DFT results

1. MgO6SnZn4 (Cm, monoclinic): SevenNet-l3i5 (machine-learned potential) (remark: doubtful: the cell and its end members may not have kept one structure) energy of mixing from MgZn2O3 and SnZn2O3 in the Cm structure 29.80 meV/atom